DFT results

According to N12-SX, the (100) facet of Rb2HgGeSe4 (I-4) (d_slab = 7.7 Å) has an electron affinity of 3.19 eV.
At the BEEF-vdW level, the (110) facet of RhCu4Zn5 (P4/mmm) (d_slab = 4.2 Å) shows a calculated band gap E_g of 0.00 eV.
According to r2SCAN, a neutral missing hafnium atom (site 4 of 4) in Hf8Al4CN3 (P-3m1) (48-atom supercell, referenced to the pure elements) has a formation energy E_f of 3.32 eV.
According to PBEsol, a neutral O vacancy in RaPdO3 (P63mc) (30-atom cell, from the pure elements) has a formation energy E_f of 2.13 eV.
According to HSE06, the (010) facet of SrHOBr (C2/m) (d_slab = 6.4 Å) has a calculated minimum vertical band gap of 5.332 eV.
At the PBEsol level, LaRuIn4 (Pmma) (remark: without LO-TO splitting) shows a maximum zone-center phonon frequency (no LO-TO splitting) of 253 1/cm.
According to BEEF-vdW, the (001) facet of Zr5C4N (Immm) (d_slab = 16.4 Å) (remark: doubtful: it includes the strain energy of another functional's geometry) has a surface energy σ of 3.34 J/m2.
According to r2SCAN, a neutral selenium-on-silver antisite (next to 3 Ag, 3 Se and 1 Te) in SrAg2SeTe (P3m1) (30-atom supercell, referenced to the pure elements) has a formation energy E_f of 1.33 eV.
At the vdW-DF-C09 level, the (100) facet of ZrAl2Si (I4/mmm) (d_slab = 9.6 Å) shows a work function φ of 4.26 eV.
At the r2SCAN level, the (100) surface of FeCo3Pd3 (Imm2) (6.6 Å film) (remark: doubtful: it includes the strain energy of another functional's geometry) shows a surface energy σ of 1.91 J/m2.
According to r2SCAN+rVV10, Co substituting for Rh in Hf3Rh2PdGaAl2 (Cm) (1 in 6) has a density of electronic states g(E) within roughly 0.4 eV on either side of the Fermi level of 0.433 states/eV per atom.
According to BEEF-vdW, a neutral missing silicon atom in Ba3SiO (Pnma) (40-atom supercell, referenced to the pure elements) (remark: doubtful: it includes the strain energy of another functional's geometry) has a formation energy E_f of 2.16 eV.
At the HSE06 level, Sc2Au3Ag (P4mm) shows a density of electronic states g(E) within roughly 0.2 eV on either side of the Fermi level of 0.283 states/eV per atom.
According to LDA, a neutral missing copper atom in Ca2Pt3Cu (R-3m) (24-atom supercell, referenced to the pure elements) has a formation energy E_f of 1.43 eV.
According to PBEsol, Nb4Co3Ir (Pm) (remark: doubtful: it relaxed to a cell whose proportions differ from the given one's by over 8%) has a formation energy from the elements of -0.24 eV atom⁻¹.
At the r2SCAN level, a substitutional tantalum impurity at the titanium site (site 1 of 2) in Ti4AlSiC2 (P-6m2) (1 out of 16) shows a substitutional energy of 0.32 eV.
According to HSE06, 2H-AuAlO2 (P63/mmc) has a calculated band gap E_g of 1.79 eV.
According to TASK, Sr3AlO (Pm-3m) has a density of electronic states g(E) within roughly 0.4 eV on either side of the Fermi level of 0.612 states/eV per atom.
At the PBEsol level, the (100) facet of MoPd3 (I4/mmm) (d_slab = 3.8 Å) shows a work function φ of 5.11 eV.
At the PET-OMat-S (machine-learned potential) level, MgAu2Bi (P4/mmm) shows a formation energy from the elements of -0.31 eV atom⁻¹.
According to r2SCAN+D4+SOC, ordered Cd0.5Zn0.5S (I-4m2) has a calculated widest DOS gap near the Fermi level E_F of 1.893 eV and a calculated electronic gap between occupied and empty levels of 1.893 eV.
At the MACE-MPA-0 (machine-learned potential) level, a neutral Zr vacancy (12-fold site) in Hf3ZrO (P1) (30-atom cell, from the pure elements) shows a formation energy E_f of 2.99 eV.
According to HSE06+D3(BJ), a freestanding sheet of Nb3ReSe8 (Cm) (1-layer) has a maximum spin magnetic moment on a single atom of 0.688 μ_B.
According to MS0, ZrFeSb (P63mc) has a calculated band gap E_g of 0.00 eV.
According to BEEF-vdW, the (0001) facet of TiCo3 (R-3m) (d_slab = 6.1 Å) (remark: doubtful) has a work function φ of 4.93 eV.
At the r2SCAN level, the (100) facet of YTaAl (P4/nmm) (d_slab = 4.1 Å) shows a work function φ of 3.41 eV.
At the MACE-MPA-0 (machine-learned potential) level, a substitutional antimony impurity at the silicon site in MgLaRhSi2 (I-4m2) (1 out of 10) shows a substitutional energy of 0.17 eV.
According to r2SCAN, a neutral missing calcium atom (8-fold site) in Ca3Au4Sn (R-3m) (32-atom supercell, referenced to the pure elements) has a formation energy E_f of 2.33 eV.
At the r2SCAN+D3(BJ) level, the (110) facet of YTaN2O (Pmc21) (d_slab = 6.3 Å) shows an electron affinity of 3.76 eV.
According to HSE06, a neutral C interstitial in HfZr12Zn3 (P4/mmm) (32-atom cell) has a density of electronic states g(E) within roughly 0.4 eV on either side of the Fermi level of 0.749 states/eV per atom.
According to PBEsol, a neutral missing oxygen atom (site 6 of 6) in Mg2CuTeO6 (P1) (30-atom supercell, referenced to the pure elements) has a formation energy E_f of 2.95 eV.
At the r2SCAN+SOC level, the (110) facet of Ta5Mo (P4/mmm) (d_slab = 6.9 Å) shows a calculated band gap E_g of 0.00 eV.